DFT results

optB88-vdW gives TaNb2W3Al2 (space group C2, no. 5) (on the lattice of TaMo2W3Al2) a calculated energy gap of 0.00 eV.
PBEsol predicts that LaInSe2 (space group Pm, no. 6) has an average distance from the In site to its 3 nearest neighbors of 2.891 Å.
r²SCAN+D3(BJ) predicts that TiO3 (space group Cmcm, no. 63) has a volume of 10.2 Å^3/atom.
r²SCAN+D3(BJ) predicts that Hf3ZrSe3Te5 (space group P3m1, no. 156) has a heat of formation of -1.21 eV atom⁻¹.
PBEsol gives Ba3SrPd4Te4 (space group C2, no. 5) (-0.75% biaxial strain in the (010) plane) a calculated energy gap of 0.25 eV.
PBEsol gives BaYLiSSe2 (space group Cmcm, no. 63) a volume of 24.5 Å^3/atom.
r²SCAN predicts that Hf3TaCu4 (space group P4/mmm) has a volume of 16.1 Å^3/atom.
r²SCAN predicts that Ta2W3TiC6 (space group P4mm, no. 99) has a lattice constant a of 3.105 Å, a lattice parameter c of 13.21 Å, a mass density of 13.47 g/cm³ and an avg. NN distance rNN of 2.171 Å.
HSE06 predicts that Sn2SeO5 (space group P-42_1c, no. 114) has a heat of formation of -0.95 eV atom⁻¹.
r²SCAN gives Mo2GaC (space group R-3m, no. 166) a heat of formation of -0.06 eV atom⁻¹.
PBEsol gives Ti4TaC5 (space group I4/m, no. 87) a volume of 10.1 Å^3/atom.
PET-OMAD-S (machine-learned potential) gives Cu2In2Se2TeS (space group P1) a heat of formation of -0.37 eV atom⁻¹.